Computed values

Within optB88-vdW, a sheet of GeIn2Te4 (space group R-3m) (2 layers) is found to have an average DOS within approximately ±0.2 eV of the Fermi level of 0.241 states/eV per atom.
Within GGA-PBE, Nb1 O10 Ta3 (space group Pm, #6) is found to have a formation energy from the elements of -2.74 eV per atom.
A film, in (10-11) orientation, of Ba1 Cd2 Sb2 (about 7 Å thick (on the ordered crystal's own axes)) was studied in LDA, where its theoretical bandgap energy equals 0.61 eV.
Ag1 Co2 (space group P-3m1, #164) was studied in RPBE, where its average DOS within approximately ±0.4 eV of the Fermi level equals 0.889 states/eV per atom, its spin polarization ratio near the Fermi energy equals -65.23 % and its highest spin magnetic moment among all atomic sites equals 1.821 μ_B.
Within LDA, the (010) surface of Al3 As3 Bi2 Ga3 Sb1 (space group Cm, #8) (6.4 Å film) is found to have an E_vac − E_VBM of 4.95 eV.
Within GGA-PBEsol, the (100) surface of Ta2 Ti1 W3 (space group P2/m, #10) (8.4 Å film) (remark: doubtful: it includes the strain energy of another functional's geometry) is found to have a surface formation energy of 3.37 J m⁻².
Within PBE+D3(BJ), Al1 Na1 Te2 (space group Amm2, #38) is found to have a cell parameter a of 3.874 Å, a unit cell dimension b of 3.857 Å and a lattice constant c of 14.79 Å.
Within mBJ, neutral antisite indium on the scandium sublattice (In(Sc)) in In1 N4 Sc3 (space group Pm-3m, #221) (32-atom cell) is found to have a theoretical largest energy gap near the Fermi level of 1.308 eV and a theoretical highest occupied to lowest unoccupied eigenvalue gap of 1.308 eV.
A (11-20) film of AlCu (about 10 Å thick) was studied in LDA+SOC, where its average DOS within approximately ±0.2 eV of the Fermi level equals 0.294 states/eV per atom.
Sb substituting for Si (site 7 of 8) in SiGe (space group P21) (1 in 16) was studied in r²SCAN, where its cell parameter a equals 11.16 Å, its unit cell dimension b equals 5.578 Å, its lattice constant c equals 11.16 Å, its mean distance between the dopant and its 4 nearest neighbours equals 2.611 Å and its relative variation of the volume per atom equals 1.682 %.
Within PBE+D3(BJ), a sheet of epsilon-InSe (space group P-6m2) (1 layer) is found to have a ⟨dNN⟩ of 2.656 Å, an out-of-plane distance between the outermost atoms of 5.384 Å and a cell parameter a of 4.013 Å.
Ge2 S4 Sc2 Se1 (space group P3m1, #156) was studied in PBE0, where its theoretical bandgap energy equals 1.99 eV.
Al2 B2 N3 P1 (space group Cm, #8) was studied in GGA-PBEsol, where its cell parameter a equals 10.70 Å, its unit cell dimension b equals 2.693 Å, its lattice constant c equals 6.565 Å, its crystal density equals 2.752 g/cm3, its ⟨dNN⟩ equals 1.641 Å and its angle β between the conventional lattice vectors a and c equals 108.6 °.
A neutral Te interstitial in PtTe2 (space group P-3m1) (27-atom cell, Pt-rich) was studied in SevenNet-0 (machine-learned potential), where its formation energy equals 1.91 eV.
Within SevenNet-l3i5+D3(BJ) (machine-learned potential), a substitutional titanium impurity at the platinum site (Ti(Pt)) (next to 6 Se) in Pt1 S1 Se1 (space group P3m1, #156) (1 in 8) is found to have an energy of substitution of -2.27 eV.
Neutral antisite yttrium on the platinum sublattice (Y(Pt)) in Ga3 Pt1 Y1 (space group I-4m2, #119) (25-atom cell) was studied in r²SCAN, where its average DOS within approximately ±0.4 eV of the Fermi level equals 0.338 states/eV per atom.
A sheet of BP (space group P63/mmc) (2 layers) was studied in LDA, where its E_vac − E_VBM equals 5.36 eV.
The (001) surface of MoCrSi2 (space group P21) (14.1 Å film) was studied in r²SCAN, where its E_vac − EF equals 3.99 eV.
Within GGA-PBE, Ge1 Pb3 S1 Se1 Te2 (space group Pmm2, #25) is found to have a crystal density of 7.278 g/cm3, a ⟨dNN⟩ of 2.951 Å, a cell parameter a of 4.351 Å, a unit cell dimension b of 6.220 Å, a lattice constant c of 8.940 Å and a mean separation ⟨d⟩ between lead and its 6 closest neighbors of 3.152 Å.
A film, in (001) orientation, of Sb1 Zr1 (about 8 Å thick, with Pb for the outermost Sb) was studied in r²SCAN, where its average DOS within approximately ±0.2 eV of the Fermi level equals 0.761 states/eV per atom.
Ge3 Si2 Sn3 (space group Cm, #8) was studied in GGA-PBE, where its atomic volume equals 28.9 Å3/atom.
The (001) surface of ullmannite nickel antimonide sulfide (8.9 Å film) was studied in GGA-PBE, where its surface formation energy equals 0.43 J m⁻².
Within LDA, Ge1 Ni1 Pt1 Si1 (space group P21/m, #11) is found to have an average DOS within approximately ±0.2 eV of the Fermi level of 0.353 states/eV per atom.
Within GGA-PBEsol, the (001) surface of naquite (iron monosilicide) (4.4 Å film) (remark: doubtful) is found to have a ⟨dNN⟩ of 2.295 Å, a vertical distance between the film's topmost and bottommost nuclei of 2.921 Å and a minimum interatomic distance of 2.279 Å.
Within r²SCAN, S substituting for P in MoP (space group P3m1) (1 in 18) is found to have a cell parameter a of 3.238 Å, a lattice constant c of 3.179 Å, a mean distance between the dopant and its 6 nearest neighbours of 2.454 Å and a relative variation of the volume per atom of 0.012 %.
A substitutional phosphorus impurity at the carbon site (P(C)) (site 1 of 2) in C1 Ge1 Si2 (space group P3m1, #156) (1 in 8) was studied in GGA-PBE, where its average DOS within approximately ±0.4 eV of the Fermi level equals 0.178 states/eV per atom.
A film, in (001) orientation, of NiSi (nickel monosilicide) (about 11 Å thick, with Ti for the outermost Ni) was studied in GGA-PBEsol, where its average DOS within approximately ±0.2 eV of the Fermi level equals 0.559 states/eV per atom.
Within PBE+D3(BJ), a sheet of HfZrN2Cl2 (space group R3m) (2 layers) is found to have an energy of cleavage of 0.29 J m⁻².
Measurements on bulk ScN (Fm-3m) find a band gap of 0.9 eV. The (001) surface of rock-salt scandium(III) nitride (13.6 Å film) was studied in rev-vdW-DF2, where its theoretical bandgap energy equals 0.00 eV.
Within GGA-PBEsol, the (100) surface of C1 Si5 (space group Imm2, #44) (3.5 Å film) is found to have a ⟨dNN⟩ of 1.961 Å, a vertical distance between the film's topmost and bottommost nuclei of 2.691 Å and a minimum interatomic distance of 1.794 Å.
Within GGA-PBE, the (0001) surface of HfSn2 (space group P6222) (12.8 Å film) is found to have a surface formation energy of 1.16 J m⁻².
The (110) surface of zinc-blende aluminum monophosphide (space group F-43m, #216) (9.7 Å film) was studied in GGA-PBEsol, where its surface formation energy equals 1.00 J m⁻².